Simulation summary

amorphous In-Ga-Zn oxide (In:Ga:Zn = 2:1:3), O atom (bonded to 2 In, 1 Ga and 1 Zn; to 1 In, 1 Ga and 1 Zn without the defect; 2.33 Å from the defect) at an O vacancy with one H 2.2 Å away (charge -1; as H on metal; the missing O was bonded to 1 Ga and 2 Zn; the metals nearest to the vacant site are In at 1.6 Å, In at 1.8 Å, Ga at 2.5 Å, Zn at 2.6 Å and Zn at 3.2 Å) by r2SCAN meta-GGA (remark: such values missed their lab check; a learned potential made the glass; the structure isn't a minimum in HSE06; metals trap two of the electrons, and in HSE06 such forms are almost never as stable as charge +1; includes a lasting rearrangement of the glass) -> NQCC C_Q for ¹⁷O 2.15 MHz, electric field gradient asymmetry parameter 0.15
reaction Al(C2H5)(acac)* → Al(C2H5)* + acac* on Al/Cu-terminated θ-CuAl2(101), acac: acetylacetonate by optB88-vdW//rev-vdW-DF2 (remark: this method puts whole depositions too far uphill) -> reaction energy with each species adsorbed separately 0.90 eV
wurtzite AlN (P63mc), Ti on Al's site next to interstitial H, charge -2, spin 1, about Cs symmetry, nucleus: N with 3 Al at 1.81 to 1.84 Å and 1 Ti at 2.19 Å, 2.19 Å from the atom with the most spin by HSE06 hybrid DFT -> ¹⁴N A-tensor eigenvalue of smallest magnitude -1.67 MHz, intermediate-magnitude principal value of the ¹⁴N hyperfine tensor -1.77 MHz, largest-magnitude principal value of the ¹⁴N hyperfine tensor -3.17 MHz, core-polarization contribution to the ¹⁴N isotropic hyperfine coupling constant -0.22 MHz
4H-SiC (P6$_3$mc), O–Ti defect pair (O$_\text{i}$–Ti$_\text{Si}$), 4H polytype, charge -1, spin 1/2, on the quasi-cubic site of Si, about Cs symmetry, nucleus: Si with 4 C at 1.87 to 1.89 Å, 5.21 Å from the atom with the most spin by HSE06 hybrid DFT (remark: this charge is never the stable one; sensitive to the k-mesh; rough, as it's sensitive to the k-mesh; the isotropic part lacks core polarization) -> ²⁹Si principal hyperfine coupling constant (smallest in magnitude) -10.6 MHz, ²⁹Si hyperfine parameter A$_2$ (principal values ordered by magnitude) -10.7 MHz, largest-magnitude principal value of the ²⁹Si hyperfine tensor -12.6 MHz
HF(ads) → F(ads) + H(ads) on Mo$_3$Si(110) (Si termination) with 8.9 F nm⁻² preadsorbed, supercell area of 1.35 nm² by optB88-vdW//rev-vdW-DF2 (remark: the same calculation in rev-vdW-DF2 missed its lab check on clean surfaces' barriers; the surface itself rearranges; it binds differently on the clean surface) -> transition-state destabilisation relative to the clean surface, both energies referenced to the gas (positive = less stable) -0.07 eV
bare TiN(100), surface Ti atom (bonded to 5 N, and to Cl of the adsorbate; level with the adsorbate-free surface's top heavy atom; one of 3 alike) beside intact adsorbed InCl3, coverage 0.86 per nm² by r2SCAN ΔSCF on r2SCAN+rVV10 geometries (remark: its lab check passed, but had no case like this; partly dissociated, with a bond stretched by over 18%; its calibration, in a metal, may not carry over) -> Ti 2p3/2 core-level binding energy relative to E$_F$ (calibrated against one experimental peak) 455.12 eV
antiferrodistortive SrTiO$_3$, Ni substituting for Ti (Ni$_\text{Ti}$), overall spin moment 0 μB when the defect charge is 0, 1 μB when it is -1 by HISS + one-dimensional multiphonon theory with HSE06 coupling (remark: one charge is never the lowest (negative U); the carrier changes its orbital on the way; depends on the cell's size; may include a distortion of the host itself; from an extrapolated curve; other routes probably dominate; such values missed their lab check badly, and real capture can be far faster) -> direct multiphonon-emission cross section for conduction-band electron capture at 300 K, q = 0 1.9e-22 cm²
(Sc + V)-doped rutile TiO$_2$ (16-f.u. cell, Ti sites substituted with 1 Sc and 1 V), minimum-energy arrangement among those tried, cell and ions relaxed to zero stress, Cm, a ≤ b along the undistorted rutile axes, single-domain state, fixed cell, 0 K by r2SCAN+rVV10 with PBEsol's Born charges and ε∞ (remark: this method missed its lab check; the cell is polar, so this may be a frozen ferroelectric's response; undoped rutile TiO2 comes out much too soft) -> smallest principal static dielectric constant ε$_s$,min 189, intermediate principal component of the diagonalized static dielectric tensor 245, largest eigenvalue of the static dielectric tensor 254
amorphous InGaZnO$_4$ surface carrying 6.9 × 10¹⁴ OH/cm², band of the antisymmetric W-F stretch of F bonded to W (the higher in wavenumber of 2 such; 2 modes per cell) at the reacting site after the step O-WF5* + H2O → O-WF4(OH)* + HF (earlier: WF6 binds at O-H and loses F as HF), 1.2 nm² surface cell by rev-vdW-DF2 (remark: one small patch, and a learned potential made the glass; the product may have lower forms) -> average length of the bonds undergoing the stretching vibration 1.925 Å
Ta2C (P-3m1), F trapped at a vacancy of C, F next to 6 Ta by r2SCAN meta-GGA -> energy quantum of the softest of the three localised fluorine vibrations with the host held fixed 29 meV, ħω_2 of F in the frozen host (ω$_1$ ≤ ω$_2$ ≤ ω$_3$) 29 meV, vibrational quantum hν of F in a rigid host (stiffest of three modes) 30 meV
reaction Sc(MeCp)* → Sc* + (MeCp)* on Sc/Si-terminated ScSi(010) (axes c < a < b) by optB88-vdW//rev-vdW-DF2 (remark: the same calculation in rev-vdW-DF2 missed its lab check; the saddle has no imaginary mode on a rigid slab; DFT didn't follow the whole path) -> E$_a$ from the adsorbed reactant 1.00 eV
bilayer of α-In2Se3-type Al2Te3 (fourfold side down) with its upper layer shifted 5/6 of the cell's long diagonal from AbBcA AcCbA stacking, sites lettered from the bottom, anions in capitals, AbBcA BaAcB is at 1/3 by r2SCAN+rVV10 (remark: not checked against measurements; rough, as the gap is nearly or fully closed) -> energy above the AbBcA BaAcB stacking 50.42 meV per unit cell, vertical distance between the nearest atomic planes of adjacent layers 3.936 Å, Δφ (electrostatic potential in vacuum, above minus below) -2505.0 mV
amorphous In-Zn oxide (In:Zn = 1:5), In atom (bonded to 6 O at 2.11 to 2.44 Å), defect-free, quenched sample 6 by r2SCAN meta-GGA (remark: such values missed their lab check, which had only other elements; a learned potential made the glass) -> ¹¹⁵In NQCC (C_Q) 334 MHz, electric field gradient asymmetry parameter 0.36
the reaction Cu(CH3CH(CH2)CH3)* → Cu* + CH3CH(CH2)CH3* on Al/Cu-terminated η2-CuAl(001) (axes b < c < a) by r2SCAN+rVV10//rev-vdW-DF2 (remark: the same calculation in rev-vdW-DF2 missed its lab check) -> E$_a$ from the adsorbed reactant 0.86 eV
HfZrO$_4$ (Pc), vacancy–Mg defect pair (v$_\text{O}$–Mg$_\text{Hf}$), polar orthorhombic phase, Hf and Zr in alternate (001) planes, charge -1, spin 1/2, on the O site with 2 Hf and 1 Zr at a mean 2.11 Å, about C1 symmetry, nucleus: O with 1 Hf at 2.07 Å and 2 Zr at 2.07 to 2.17 Å, 4.21 Å from the atom with the most spin by HSE06 hybrid DFT -> isotropic ¹⁷O hyperfine constant A$_{iso}$ -13.3 MHz, anisotropic ¹⁷O hyperfine coupling constant b (A∥ = a + 2b) -1.81 MHz, C$_Q$(¹⁷O) -1.18 MHz, asymmetry parameter η 0.65, net spin within the atom's Voronoi cell 0.028 electrons, net s-electron spin within the atom's projector augmented-wave sphere 0.002 electrons
C (Fd$\bar{3}$m), tin replacing carbon at the Shockley partial of 90° character, Burgers vector 1/6⟨112⟩, line along ⟨110⟩, glide plane (111), core structure: glide set, with the double-period reconstruction, one defect per 10.1 Å of line by dielectric-dependent r2SCAN hybrid on r2SCAN geometries (remark: the same calculation in r2SCAN missed its lab check in Si; the core shifts or is rebuilt, so it depends on the defects' spacing) -> binding energy to the dislocation in charge state 0 (positive = attractive) 5.00 eV